Calculated properties

Task: estimate the r2SCAN+rVV10 + harmonic transition-state theory on rescaled rev-vdW-DF2 geometries and vibrations result for C out-diffusion at the ferromagnetic Ni(111) surface (2.1 C atoms/nm², from its most stable site up to 2.15 Å deep to that on the surface) (remark: the same calculation in rev-vdW-DF2 missed its lab check).
Answer: log₁₀(k/s⁻¹) at 200 °C -0.3, log₁₀(k/s⁻¹) at 300 °C 2.0 and log₁₀(k/s⁻¹) at 400 °C 3.7

Task: estimate the BEEF-vdW + harmonic transition-state theory on rescaled rev-vdW-DF2 geometries and vibrations result for surfaceward diffusion of C at RhSi(011) with the MnP structure (Si termination) (axes b < a < c, 1.3 C atoms/nm², from its most stable site up to 2.15 Å deep to that on the surface) (remark: not checked against measurements; a lower route may have been missed).
Answer: log₁₀(k/s⁻¹) at 200 °C 7.9, log₁₀(k/s⁻¹) at 300 °C 8.8 and log₁₀(k/s⁻¹) at 400 °C 9.5

Task: estimate the rev-vdW-DF2 + harmonic transition-state theory result for outward diffusion of O at the Ru(0001) surface (the most weakly bound atom of an adsorbed layer of 15.7 O atoms/nm² (9 per cell), with the others left on the surface, from its most stable site 2.15 to 4.3 Å deep to that up to 2.15 Å deep) (remark: not checked against measurements).
Answer: log₁₀(k/s⁻¹) at 200 °C 0.0, log₁₀(k/s⁻¹) at 300 °C 2.3 and log₁₀(k/s⁻¹) at 400 °C 3.9

Task: estimate the r2SCAN+rVV10 + harmonic transition-state theory on rescaled rev-vdW-DF2 geometries and vibrations result for inward diffusion of O at the Al/Ru-terminated RuAl(110) surface (1.3 O atoms/nm², from its most stable site on the surface to that up to 2.15 Å deep) (remark: not checked against measurements; the slab may have a lower magnetic state).
Answer: log₁₀(k/s⁻¹) at 200 °C -10.6, log₁₀(k/s⁻¹) at 300 °C -6.5 and log₁₀(k/s⁻¹) at 400 °C -3.6

Q: What does transition-state theory on r2SCAN+rVV10 give for the reaction Ti-O + NH3 → Ti-NH2 + H-O of one molecule with one Ti-O bond in amorphous phase of SrTiO3 (at one 1.83 Å bond picked as typical, with the attacked Ti bonded to 5 O, and the leaving O to 2 Ti and 2 Sr at angles of 90°, 94° and 129° to the bond) (remark: not checked against measurements; a learned potential made the glass; other bonds change too; may be several orders of magnitude too high; the search is unsure in glasses with a metal; includes the molecule's move from another atom, where it may react more easily; the attacked bond doesn't fully break; no tunnelling or back reaction)?
A: The log10 of the rate constant in s⁻¹ from the pre-reaction complex at 25 °C is -3.3.

Task: estimate the BEEF-vdW + harmonic transition-state theory on rescaled rev-vdW-DF2 geometries and vibrations result for outward diffusion of fluorine at the ε-TaN(10-11) surface with N termination (1.2 F atoms/nm², from its most stable site 2.15 to 4.3 Å deep to that up to 2.15 Å deep) (remark: not checked against measurements; the saddle leads to a state with a displaced host atom).
Answer: log₁₀(k/s⁻¹) at 200 °C -11.4, log₁₀(k/s⁻¹) at 300 °C -7.1 and log₁₀(k/s⁻¹) at 400 °C -4.1

Task: estimate the r2SCAN+rVV10 + harmonic transition-state theory on rescaled rev-vdW-DF2 geometries and vibrations result for S in-diffusion at Si-terminated Mo3Si(110) (1.5 S atoms/nm², from its most stable site up to 2.15 Å deep to that 2.15 to 4.3 Å deep) (remark: not checked against measurements; a host atom moved far off its site; metastable, as a structure with a displaced host atom lies lower).
Answer: log₁₀(k/s⁻¹) at 200 °C -15.9, log₁₀(k/s⁻¹) at 300 °C -11.0 and log₁₀(k/s⁻¹) at 400 °C -7.5

Q: What does RPBE + harmonic transition-state theory on rescaled rev-vdW-DF2 geometries and vibrations give for inward diffusion of O at the Ni-terminated δ-Ni2Si(100) surface (axes b < a < c, 1.9 O atoms/nm², from its most stable site on the surface to that up to 2.15 Å deep) (remark: not checked against measurements)?
A: The log₁₀(k/s⁻¹) at 200 °C is -16.3, the log₁₀(k/s⁻¹) at 300 °C is -11.2 and the log₁₀(k/s⁻¹) at 400 °C is -7.6.

Q: What does RPBE + harmonic transition-state theory on rescaled rev-vdW-DF2 geometries and vibrations give for nitrogen diffusion from below toward the Mo(111) surface (the most weakly bound atom of an adsorbed layer of 5.8 N atoms/nm² (3 per cell), with the others left on the surface, from its most stable site 2.15 to 4.3 Å deep to that up to 2.15 Å deep) (remark: not checked against measurements)?
A: The log₁₀(k/s⁻¹) at 200 °C is 0.2, the log₁₀(k/s⁻¹) at 300 °C is 2.4 and the log₁₀(k/s⁻¹) at 400 °C is 4.0.

Task: estimate the rev-vdW-DF2 + harmonic transition-state theory result for hydrogen diffusion from below toward the Ti(0001) surface (1.9 H atoms/nm², from its most stable site 2.15 to 4.3 Å deep to that up to 2.15 Å deep, no tunneling) (remark: this method missed its lab check; magnetic, but relaxed without spin).
Answer: log₁₀(k/s⁻¹) at 200 °C 7.5, log₁₀(k/s⁻¹) at 300 °C 8.5 and log₁₀(k/s⁻¹) at 400 °C 9.2

Q: What does RPBE + harmonic transition-state theory on rescaled rev-vdW-DF2 geometries and vibrations give for outward diffusive transport of F at the mixed Si–Ti termination of Ti5Si3(0001) (the most weakly bound atom of an adsorbed layer of 4.2 F atoms/nm² (2 per cell), with the others left on the surface, from its most stable site 2.15 to 4.3 Å deep to that up to 2.15 Å deep) (remark: not checked against measurements)?
A: The log₁₀(k/s⁻¹) at 200 °C is -9.0, the log₁₀(k/s⁻¹) at 300 °C is -5.3 and the log₁₀(k/s⁻¹) at 400 °C is -2.6.

Task: estimate the r2SCAN+rVV10 + harmonic transition-state theory on rescaled rev-vdW-DF2 geometries and vibrations result for H in-diffusion at hexagonal MoSi2(10-11) with Si termination (the most weakly bound atom of an adsorbed layer of 9.8 H atoms/nm² (7 per cell), with the others left on the surface, from its most stable site on the surface to that up to 2.15 Å deep, no tunneling) (remark: not checked against measurements).
Answer: log₁₀(k/s⁻¹) at 200 °C -1.5, log₁₀(k/s⁻¹) at 300 °C 1.0 and log₁₀(k/s⁻¹) at 400 °C 2.8

Q: What does r2SCAN+rVV10 + harmonic transition-state theory on rescaled rev-vdW-DF2 geometries and vibrations give for penetration of atomic sulfur into the silicon-terminated (111) surface of C54-phase TiSi2 (axes a < b < c, 1.5 S atoms/nm², from its most stable site on the surface to that up to 2.15 Å deep) (remark: not checked against measurements; the clean surface is partly reconstructed; the saddle leads to a state with a displaced host atom)?
A: The log₁₀(k/s⁻¹) at 200 °C is -27.2, the log₁₀(k/s⁻¹) at 300 °C is -20.2 and the log₁₀(k/s⁻¹) at 400 °C is -15.4.

Q: What does transition-state theory on r2SCAN+rVV10 give for the reaction Al-O + H2 → Al-H + H-O of one molecule with one Al-O bond in amorphous phase of LaAlO3 (at one 1.81 Å bond picked as typical, with the attacked Al bonded to 5 O, and the leaving O to 2 Al and 1 La at angles of 114° and 125° to the bond) (remark: not checked against measurements; a learned potential made the glass; other bonds change too; the search is unsure in glasses with a metal; includes the molecule's move from another atom, where it may react more easily; the attacked bond doesn't fully break; no tunnelling or back reaction)?
A: The log10 of the rate constant in s⁻¹ from the pre-reaction complex at 400 °C is 1.7 and the log10 of the rate constant in s⁻¹ from the pre-reaction complex at 900 °C is 6.5.

Q: What does transition-state theory on ωB97M(2)//PBE0-D3(BJ) with Lindemann falloff give for the gas-phase reaction CH2CCHCHCHCCH → CHCCHCCHCCH + H2 (remark: the same calculation in ωB97M-V missed its lab check on main-group rates)?
A: The common logarithm of the gas-phase rate coefficient in s⁻¹ at 300 °C, N2 pressure 100 Pa is -20.2.

Task: estimate the transition-state theory on r2SCAN+rVV10 result for the reaction Ge-Se + H2 → Ge-H + H-Se of one molecule with one Ge-Se bond in amorphous GeSe (at one 2.52 Å bond picked as typical, with the attacked Ge bonded to 3 Se, and the leaving Se to 2 Ge at an angle of 109° to the bond) (remark: not checked against measurements; a learned potential made the glass; may be several orders of magnitude too high; the attacked bond doesn't fully break; no tunnelling or back reaction).
Answer: log10 of the rate constant in s⁻¹ from the pre-reaction complex at 25 °C -10.4

Task: estimate the BEEF-vdW + harmonic transition-state theory on rescaled rev-vdW-DF2 geometries and vibrations result for outward diffusion of O at the Si/Ti-terminated TiSi(210) surface (axes b < c < a, 1.0 O atoms/nm², from its most stable site up to 2.15 Å deep to that on the surface) (remark: not checked against measurements; a host atom moved far off its site).
Answer: log₁₀(k/s⁻¹) at 200 °C 7.0, log₁₀(k/s⁻¹) at 300 °C 8.0 and log₁₀(k/s⁻¹) at 400 °C 8.7

Task: estimate the transition-state theory on r2SCAN+rVV10 result for the reaction Na-O + NH3 → Na-NH2 + H-O of one molecule with one Na-O bond in amorphous Na2Si2O5 (at one 2.33 Å bond picked as typical, with the attacked Na bonded to 5 O, and the leaving O to 1 Si and 3 Na at angles of 94°, 101° and 113° to the bond) (remark: not checked against measurements; a learned potential made the glass; other bonds change too; the search is unsure in glasses with a metal; the attacked bond doesn't fully break; no tunnelling or back reaction).
Answer: log10 of the rate constant in s⁻¹ from the pre-reaction complex at 400 °C -2.2, log10 of the number of reactions per bond per second at 400 °C when equilibrated with the gas at 1 bar -8.9, log10 of the rate constant in s⁻¹ from the pre-reaction complex at 900 °C 4.5 and log10 of the number of reactions per bond per second at 900 °C when equilibrated with the gas at 1 bar -2.8

Q: What does RPBE + harmonic transition-state theory on rescaled rev-vdW-DF2 geometries and vibrations give for N diffusing outward at the Si-terminated (112) surface of WSi2 (tetragonal) (the most weakly bound atom of an adsorbed layer of 4.8 N atoms/nm² (4 per cell), with the others left on the surface, from its most stable site 2.15 to 4.3 Å deep to that up to 2.15 Å deep) (remark: not checked against measurements)?
A: The log₁₀(k/s⁻¹) at 200 °C is 6.8, the log₁₀(k/s⁻¹) at 300 °C is 7.9 and the log₁₀(k/s⁻¹) at 400 °C is 8.7.

Task: estimate the RPBE + harmonic transition-state theory on rescaled rev-vdW-DF2 geometries and vibrations result for inward migration of atomic sulfur at the (111) surface of palladium (1.7 S atoms/nm², from its most stable site up to 2.15 Å deep to that 2.15 to 4.3 Å deep) (remark: not checked against measurements; a host atom moved far off its site; the saddle leads to a state with a displaced host atom).
Answer: log₁₀(k/s⁻¹) at 200 °C -1.5, log₁₀(k/s⁻¹) at 300 °C 1.0 and log₁₀(k/s⁻¹) at 400 °C 2.8

Task: estimate the BEEF-vdW + harmonic transition-state theory on rescaled rev-vdW-DF2 geometries and vibrations result for outward diffusion of H at the ferromagnetic Co(0001) surface (the most weakly bound atom of an adsorbed layer of 14.7 H atoms/nm² (7 per cell), with the others left on the surface, from its most stable site 2.15 to 4.3 Å deep to that up to 2.15 Å deep, no tunneling) (remark: not checked against measurements).
Answer: log₁₀(k/s⁻¹) at 200 °C 6.3, log₁₀(k/s⁻¹) at 300 °C 7.5 and log₁₀(k/s⁻¹) at 400 °C 8.3

Task: estimate the r2SCAN+rVV10 + harmonic transition-state theory on rescaled rev-vdW-DF2 geometries and vibrations result for O in-diffusion at Si-terminated NbSi2(10-12) (the most weakly bound atom of an adsorbed layer of 9.8 O atoms/nm² (10 per cell), with the others left on the surface, from its most stable site on the surface to that up to 2.15 Å deep) (remark: not checked against measurements; the layer reconstructs the surface, and other reconstructions may be lower; metastable, as a structure with one of the layer's atoms under the surface lies lower; the saddle leads to a state with another adatom moved).
Answer: log₁₀(k/s⁻¹) at 200 °C -11.5, log₁₀(k/s⁻¹) at 300 °C -7.2 and log₁₀(k/s⁻¹) at 400 °C -4.2

Task: estimate the transition-state theory on r2SCAN+rVV10 result for the reaction Nb-O + H2 → Nb-H + H-O of one molecule with one Nb-O bond in amorphous phase of Nb2O5 (at one 1.89 Å bond picked as typical, with the attacked Nb bonded to 7 O, and the leaving O to 2 Nb at an angle of 139° to the bond) (remark: not checked against measurements; a learned potential made the glass; other bonds change too; the search is unsure in glasses with a metal; reducing the cations instead may be far more favourable; the attacked bond doesn't fully break; no tunnelling or back reaction).
Answer: log10 of the rate constant in s⁻¹ from the pre-reaction complex at 400 °C -2.6, log10 of the number of reactions per bond per second at 400 °C when equilibrated with the gas at 1 bar -8.5, log10 of the rate constant in s⁻¹ from the pre-reaction complex at 900 °C 3.3 and log10 of the number of reactions per bond per second at 900 °C when equilibrated with the gas at 1 bar -2.1

Task: estimate the BEEF-vdW + harmonic transition-state theory on rescaled rev-vdW-DF2 geometries and vibrations result for F diffusion in θ-CuAl2 toward the Al-terminated (001) surface (the most weakly bound atom of an adsorbed layer of 9.6 F atoms/nm² (7 per cell), with the others left on the surface, from its most stable site up to 2.15 Å deep to that on the surface) (remark: not checked against measurements; the layer reconstructs the surface, and other reconstructions may be lower; a whole plane shifted sideways, so it may depend on the slab's size; metastable, as a structure with a displaced host atom lies lower; the saddle leads to a state with a displaced host atom).
Answer: log₁₀(k/s⁻¹) at 200 °C 9.1, log₁₀(k/s⁻¹) at 300 °C 9.8 and log₁₀(k/s⁻¹) at 400 °C 10.2

Q: What does BEEF-vdW + harmonic transition-state theory on rescaled rev-vdW-DF2 geometries and vibrations give for F in-diffusion at Al-terminated NiAl(100) (1.5 F atoms/nm², from its most stable site on the surface to that up to 2.15 Å deep) (remark: not checked against measurements)?
A: The log₁₀(k/s⁻¹) at 200 °C is -37.8, the log₁₀(k/s⁻¹) at 300 °C is -29.1 and the log₁₀(k/s⁻¹) at 400 °C is -23.0.

Task: estimate the transition-state theory on r2SCAN+rVV10 result for the reaction Se-Se + HCl → Se-Cl + H-Se of one molecule with one Se-Se bond in amorphous As2Se3 (at one 2.33 Å bond picked as typical, with the attacked Se bonded to 1 Se and 1 As, and the leaving Se to 1 Se and 1 As at an angle of 108° to the bond) (remark: not checked against measurements; a learned potential made the glass; may be several orders of magnitude too high; the highest of 2 saddles; a higher saddle may lie on the way; no tunnelling or back reaction).
Answer: log10 of the rate constant in s⁻¹ from the pre-reaction complex at 25 °C -9.8 and log10 of the number of reactions per bond per second at 25 °C when equilibrated with the gas at 1 bar -12.3

Q: What does transition-state theory on r2SCAN+rVV10 give for the reaction Si-H + HBr → Si-Br + H2 of one molecule with one Si-H bond in Si52N56H16 model of Si-rich a-SiN:H with 13% hydrogen content (at one 1.49 Å bond picked as typical, with the attacked Si bonded to 2 H and 2 N, and the leaving H to 1 Si) (remark: not checked against measurements; the glass is a bond-switching model; may be several orders of magnitude too high; no tunnelling or back reaction)?
A: The log10 of the rate constant in s⁻¹ from the pre-reaction complex at 25 °C is 9.2 and the log10 of the number of reactions per bond per second at 25 °C when equilibrated with the gas at 1 bar is -17.7.

Q: What does BEEF-vdW + harmonic transition-state theory on rescaled rev-vdW-DF2 geometries and vibrations give for out-diffusion of boron at the stepped (211) surface of iridium (1.4 B atoms/nm², from its most stable site up to 2.15 Å deep to that on the surface) (remark: not checked against measurements; the saddle leads to a state with a displaced host atom)?
A: The log₁₀(k/s⁻¹) at 200 °C is 6.5, the log₁₀(k/s⁻¹) at 300 °C is 7.6 and the log₁₀(k/s⁻¹) at 400 °C is 8.4.

Task: estimate the BEEF-vdW + harmonic transition-state theory on rescaled rev-vdW-DF2 geometries and vibrations result for inward migration of atomic oxygen at the (100) surface of tungsten (1.2 O atoms/nm², from its most stable site up to 2.15 Å deep to that 2.15 to 4.3 Å deep) (remark: the same calculation in rev-vdW-DF2 missed its lab check).
Answer: log₁₀(k/s⁻¹) at 200 °C 7.1, log₁₀(k/s⁻¹) at 300 °C 8.0 and log₁₀(k/s⁻¹) at 400 °C 8.7

Q: What does transition-state theory on r2SCAN+rVV10 give for the reaction Ge-O + CH3OH → Ge-OCH3 + H-O of one molecule with one Ge-O bond in amorphous phase of GeO2 (at one 1.77 Å bond picked for a low product, with the attacked Ge bonded to 4 O, and the leaving O to 2 Ge at an angle of 111° to the bond) (remark: not checked against measurements; a learned potential made the glass; other bonds change too; may be several orders of magnitude too high; the attacked bond doesn't fully break; no tunnelling or back reaction)?
A: The log10 of the rate constant in s⁻¹ from the pre-reaction complex at 25 °C is -0.9 and the log10 of the number of reactions per bond per second at 25 °C when equilibrated with the gas at 1 bar is -0.9.

Task: estimate the transition-state theory on r2SCAN+rVV10 result for the reaction Ga-O + CH3OH → Ga-OCH3 + H-O of one molecule with one Ga-O bond in amorphous InGaZnO4 (at one 1.86 Å bond picked as typical, with the attacked Ga bonded to 5 O, and the leaving O to 2 Ga, 1 In and 1 Zn at angles of 91°, 100° and 158° to the bond) (remark: not checked against measurements; a learned potential made the glass; other bonds change too; the search is unsure in glasses with a metal; the attacked bond doesn't fully break; no tunnelling or back reaction).
Answer: log10 of the rate constant in s⁻¹ from the pre-reaction complex at 400 °C 7.7 and log10 of the rate constant in s⁻¹ from the pre-reaction complex at 900 °C 10.0

Task: estimate the transition-state theory on r2SCAN+rVV10 result for the reaction Al-O + NH3 → Al-NH2 + H-O of one molecule with one Al-O bond in amorphous Al2SiO5 (at one 1.8 Å bond picked as typical, with the attacked Al bonded to 4 O, and the leaving O to 1 Si and 2 Al at angles of 92° and 138° to the bond) (remark: not checked against measurements; a learned potential made the glass; other bonds change too; may be several orders of magnitude too high; the search is unsure in glasses with a metal; rough, as the saddle's unstable mode wasn't resolved; no tunnelling or back reaction).
Answer: log10 of the rate constant in s⁻¹ from the pre-reaction complex at 25 °C -34.1 and log10 of the number of reactions per bond per second at 25 °C when equilibrated with the gas at 1 bar -41.8